Computed values

Crystal	Space group	System	Method	Remark	Result	observed
Si (silicon)	P21/m	4 GPa	DFT (r2SCAN)	-	lowest optical phonon at the zone centre (negative if imaginary) 70.12 cm⁻¹; mean lattice thermal conductivity at 300 K 57.10 W/(m K); mean lattice thermal conductivity at 300 K with a single isotope of each element 59.03 W/(m K)	Si (diamond cubic, Fd-3m) at ambient pressure: thermal conductivity = 150 W/(m K) (300 K)
Co4FeGe3	P4/mmm	-	DFT (PBEsol)	-	lowest optical phonon at the zone centre (negative if imaginary) 67.47 cm⁻¹	-
In5Sb3Te3	Pmm2	-	DFT (PBEsol)	-	lowest optical phonon at the zone centre (negative if imaginary) 22.81 cm⁻¹	-
In2PAs	R3m	+1% biaxial strain in the (0001) plane	GFN1-xTB (tight binding)	-	lowest optical phonon at the zone centre (negative if imaginary) 18.79 cm⁻¹	-
GaIn5P5As	P3m1	(11-20) in-plane biaxial strain of +1%	GFN1-xTB (tight binding)	-	lowest optical phonon at the zone centre (negative if imaginary) 25.71 cm⁻¹	-
CdPb2S2Se	P-3m1	1 GPa	DFT (PBEsol)	-	lowest optical phonon at the zone centre (negative if imaginary) 52.40 cm⁻¹; mean lattice thermal conductivity at 300 K 1.170 W/(m K); lattice thermal conductivity across the c axis at 300 K 1.093 W/(m K); lattice thermal conductivity along the c axis at 300 K 1.323 W/(m K); mean lattice thermal conductivity at 300 K with a single isotope of each element 1.171 W/(m K)	-
AlBiSbInO6	R3	2 GPa	DFT (PBEsol)	-	lowest optical phonon at the zone centre (negative if imaginary) 91.36 cm⁻¹; mean electronic relative permittivity 5.856; long-wavelength refractive index (mean over directions) 2.420; birefringence (extraordinary less ordinary index) -0.107	-
SeOF2 (seleninyl fluoride)	P21/m	-	HSE06+D3	-	lowest optical phonon at the zone centre (negative if imaginary) 43.84 cm⁻¹	-
Hf2CGe	R3m	-	DFT (PBEsol)	-	lowest optical phonon at the zone centre (negative if imaginary) 101.4 cm⁻¹; resistivity from phonons at 300 K (in the basal plane) 17.94 μΩ cm; resistivity from phonons at 300 K (along c) 30.13 μΩ cm; electron-phonon coupling constant λ 0.460; electrons' mean free path at 300 K 6.260 nm	-
BaTi2O5 (barium dititanate)	C2	-	MACE-MPA-0 (machine-learned potential)	-	lowest optical phonon at the zone centre (negative if imaginary) 69.57 cm⁻¹	-
NiAs-type scandium monotelluride	-	ε_[1-100] = +1%, uniaxial	DFT (r2SCAN)	-	lowest optical phonon at the zone centre (negative if imaginary) 118.8 cm⁻¹	-
MgS (magnesium sulfide)	R3m	same cell size and shape as MgSe	DFT (r2SCAN)	doubtful: two programs disagree under PBEsol	lowest optical phonon at the zone centre (negative if imaginary) 89.09 cm⁻¹	-
NaAg4Cl5	I4/mmm	+1.5% uniaxial strain along [001], other dimensions held	DFT (PBEsol)	-	lowest optical phonon at the zone centre (negative if imaginary) 21.93 cm⁻¹	-
SnPdSb2	Cmmm	-	hybrid DFT (HSE06)	-	lowest optical phonon at the zone centre (negative if imaginary) 48.48 cm⁻¹	-
NiAg2W	P4/mmm	-	PET-OMat-S (machine-learned potential)	-	lowest optical phonon at the zone centre (negative if imaginary) 51.18 cm⁻¹	-
CuRh2Hf	P4/mmm	-	DFT (r2SCAN)	-	lowest optical phonon at the zone centre (negative if imaginary) 121.7 cm⁻¹	-
MgBa2	I4/mmm	-	DFT (r2SCAN)	-	lowest optical phonon at the zone centre (negative if imaginary) 57.40 cm⁻¹	-
GaIn2AsPSb	Cm	[100], [010] shear strain component = +2.25%	DFT (PBEsol)	-	lowest optical phonon at the zone centre (negative if imaginary) 45.54 cm⁻¹	-
Fe2LaC2	I4/mmm	(001) in-plane biaxial strain of +4.5%	hybrid DFT (HSE06)	-	lowest optical phonon at the zone centre (negative if imaginary) 106.5 cm⁻¹	-
hexagonal close-packed ruthenium	-	ε_[0001] = +1.5%, uniaxial	DFT (r2SCAN)	-	lowest optical phonon at the zone centre (negative if imaginary) 190.4 cm⁻¹	-
TiRh5	Cmmm	-1% uniaxial strain along [001]	DFT (r2SCAN)	-	lowest optical phonon at the zone centre (negative if imaginary) 134.5 cm⁻¹	-
EuMn2P2	P-3m1	-	DFT (r2SCAN)	doubtful	lowest optical phonon at the zone centre (negative if imaginary) 112.0 cm⁻¹	-
BaFe2PAs	I4mm	+1.5% uniaxial strain along [100], other dimensions held	DFT (PBEsol)	-	lowest optical phonon at the zone centre (negative if imaginary) 97.45 cm⁻¹	-
zinc aluminate spinel	-	ε_[111] = -0.75%, uniaxial	DFT (PBEsol)	-	lowest optical phonon at the zone centre (negative if imaginary) 187.9 cm⁻¹; mean electronic relative permittivity 3.479; long-wavelength refractive index (mean over directions) 1.865; birefringence (extraordinary less ordinary index) -0.006	unstrained ZnAl2O4 (spinel, Fd-3m): refractive index = 1.805 (at 589 nm, artificial)